Task: estimate the r2SCAN ΔSCF on r2SCAN+rVV10 geometries result for a C atom (in C3H7Cl3MoO; bonded to H, O and 2 C) of the adsorbed product of the step O-MoCl4* + iPrOH → O-MoCl3(OiPr)* + HCl (earlier: MoCl5 binds at O-H and loses Cl as HCl) on α-cristobalite SiO2(101) with 4.9 single silanols per nm² (coverage 0.61 per nm²) (remark: its lab check passed, but had no case like this; the product may have lower forms).
Answer: carbon 1s ionisation energy referred to the adsorbate-free surface's vacuum level after calibration against a single measured line 292.39 eV